Calculated properties

Within r²SCAN, cubic perovskite RbGeI₃ is found to have a net moment of 0.0 μB per atom.

Within r²SCAN+rVV10, Sr₂NiZn [R3m, No. 160] is found to have a net moment of 0.0 μB per atom.

Within r²SCAN+U, NiRhF₆ [R3̄, No. 148] is found to have a net moment of 0.4 μB per atom.

Mn₂GaC MAX phase was studied in r²SCAN, where its net moment equals 0.0 μB per atom.

Within r²SCAN, Hf2ZrSi2 [P4/mbm] is found to have a net moment of 0.0 μB per atom.

Within r²SCAN, ScAu3 [Pm-3m] is found to have a net moment of 0.0 μB per atom.

Rb₃SeF [Pm3̄m, No. 221] was studied in r²SCAN+rVV10, where its net moment equals 0.0 μB per atom.

Within r²SCAN+U, K2MnO4 [Pnma] (remark: the magnetic order is undecided) is found to have a net moment of 0.1 μB per atom.

Within r²SCAN, calcite-type AlBO3 [R-3c] is found to have a net moment of 0.0 μB per atom.

Within r²SCAN+rVV10, Cs₂Ca₃Br₈ [C2/m, No. 12] is found to have a net moment of 0.0 μB per atom.

Within r²SCAN, KNaSO₄ [P3m1, No. 156] is found to have a net moment of 0.0 μB per atom.

Within r²SCAN, BaV₃O₈ [Cm, No. 8] (remark: the magnetic order is undecided) is found to have a net moment of 0.1 μB per atom.

Rb₂SnTe₅ [I4/mcm, No. 140] was studied in r²SCAN+rVV10, where its net moment equals 0.0 μB per atom.

Within r²SCAN, ScCu3Ga2 [P6/mmm] (remark: the magnetic order is undecided) is found to have a net moment of 0.0 μB per atom.

Within r²SCAN+rVV10, LiSnS₂ [R3̄m, No. 166] is found to have a net moment of 0.0 μB per atom.

Within r²SCAN+D4, zinc blende GaBi [F4̄3m, No. 216] is found to have a net moment of 0.0 μB per atom.